Computed values

an extra Y atom in hydrogenated amorphous silicon carbide (SiC:H) with 42% H, charge +3, Fermi level at mid-gap, mean over cells' lowest sites; DD-PBE0 on r2SCAN geometries (remark: not checked against measurements; the glass is a bond-switching model; the glass settled further in some cells); solution energy (against a free Y atom): -0.06 eV
Ti2N [P4_2/mnm], interstitial iron atom; DFT (r2SCAN) (remark: not checked against measurements); solution energy (against bulk Fe): 3.82 eV
Os [P6_3/mmc], calcium at a substitutional site; RPBE on r2SCAN geometries (remark: not checked against measurements); solution energy (against bulk Ca): 3.39 eV
HfB2 [P6/mmm], rhenium at the hafnium position; DFT (r2SCAN) (remark: not checked against measurements; may not be converged with the cell's size); solution energy (against bulk Re and bulk Hf): 4.21 eV
Ir atom dissolved interstitially in amorphous ZrSiO4, charge +3, Fermi level at mid-gap, mean over cells' lowest sites; HSE06 on r2SCAN geometries (remark: not checked against measurements; a learned potential made the glass); solution energy (against a free Ir atom): -3.01 eV
an extra Ga atom in densified amorphous SiO2, charge 0, mean over cells' lowest sites; HSE06 on r2SCAN geometries (remark: not checked against measurements; the glass is a bond-switching model); solution energy (against a free Ga atom): 0.05 eV
W2C [P-31m], manganese at the tungsten position; optB86b-vdW on r2SCAN geometries (remark: not checked against measurements); solution energy (against bulk Mn and bulk W): 0.12 eV
WC [P-6m2], iridium at the carbon position, rich limits set by the pure elements or spontaneous vacancies, ignoring other compounds; RPBE on r2SCAN geometries (remark: not checked against measurements); solution energy (W-rich, Ir from bulk Ir): 7.35 eV; solution energy (C-rich, Ir from bulk Ir): 7.76 eV
Li atom dissolved interstitially in amorphous WSi2, relaxed from the largest voids, mean over sites; PBEsol on r2SCAN geometries (remark: not checked against measurements; a learned potential made the glass); solution energy (against bulk Li): -0.48 eV
Ni3Al [Pm-3m], interstitial bromine atom, most stable site, Br next to 6 Ni, host Ni displaced off the lattice sites, Br taken from HBr with release of H2; DFT (r2SCAN) (remark: not checked against measurements; run without spin, though r2SCAN would give the crystal moments; the small cell strains the interstitial, raising its energy); solution energy (without zero-point energy): 6.33 eV; solution energy (with zero-point energy): 6.36 eV
excess Co atom in BPSG with B:P:Si = 3:2:14, charge +2, Fermi level at mid-gap, mean over cells' lowest sites; r2SCAN+rVV10 on r2SCAN geometries (remark: not checked against measurements; the glass is a bond-switching model); solution energy (against bulk Co): 2.71 eV; solution energy (against a free Co atom): -2.19 eV
NbC [Fm-3m], F at a vacancy trap on the Nb sublattice, F next to 5 Nb and 7 C, host C displaced off the lattice sites, including the vacancy's formation, F taken from F2 gas, removed Nb referred to the pure element; DFT (r2SCAN) (remark: not checked against measurements; the defect's cell may have distorted, which slightly raises its energy); solution energy (without zero-point energy): 2.25 eV; solution energy (with zero-point energy): 2.27 eV
a-SiOₓ (x = 1.75, Si40O70 model), one triplet O2 molecule, at one cell's lowest site, centred 3.11 Å from the nearest atom of the undisturbed glass, closest contact O to O 3.08 Å; PBE0-D3(BJ) on r2SCAN+rVV10 geometries (remark: not checked against measurements; the glass is a bond-switching model; the search can miss sites where the gas takes an electron or reacts); solution energy (from the free gas, negative if bound): -0.22 eV
Ta2AlC [P63/mmc], Ni on Ta's site; optB86b-vdW on r2SCAN geometries (remark: not checked against measurements); solution energy (against bulk Ni and bulk Ta): 2.14 eV
an extra Rh atom in phosphosilicate glass with one P to eight Si, charge -1, Fermi level at mid-gap, mean over cells' lowest sites; PBEsol on r2SCAN geometries (remark: not checked against measurements; the glass is a bond-switching model); solution energy (against bulk Rh): 4.32 eV; solution energy (against a free Rh atom): -2.35 eV
Ru2Al3 [I4/mmm], gallium at the aluminum position, the lowest of the inequivalent sites; PBEsol on r2SCAN geometries (remark: not checked against measurements); solution energy (against bulk Ga and bulk Al): 0.48 eV